At the DFT-r2SCAN level, a substitutional nitrogen impurity (N_O) in low-density (5.53 g cm⁻³) amorphous InGaZnO$_4$ (mean over sites, Fermi level at the conduction band minimum, against ½N2 and ½O2) (remark: a learned potential made the glass; not checked against measurements, and a related check on crystals missed; a single hole may be bound too weakly) shows an E$_{form}$, charge state 0 of 4.57 eV.
According to RPBE//rev-vdW-DF2, Ta(cyclo[CCHCHCHCH])(CO)4 adsorbed on Si-terminated TaSi2(10-12) (remark: the same calculation in rev-vdW-DF2 missed its lab check; the surface itself rearranges) has a reaction energy to form it from solid tantalum and gaseous CH$_4$, H$_2$O and H$_2$ of 15.14 eV.
According to r2SCAN+rVV10//rev-vdW-DF2, SiHCH$_3$ on the (111) surface of nickel (remark: the same calculation in rev-vdW-DF2 missed its lab check) has an E$_f$ [CH$_4$(g)/SiH$_4$(g)/H$_2$(g) reference] of -1.39 eV.
According to DFT-HSE06, interstitial H near the Al$_2$O$_3$/Al$_{0.25}$Ga$_{0.75}$N(0001) interface (5.0 Å into the amorphous Al2O3 from interface 1, the Ga face, (0001), of Al0.25Ga0.75N against Al2O3, bonded to 1 O at charge +1, bonded to 2 Al at charge -1, Fermi level at the VBM of Al0.25Ga0.75N, against H2 molecules) (remark: one site in one model; not checked against measurements) has an E$_{form}$(q = +1) of -2.57 eV.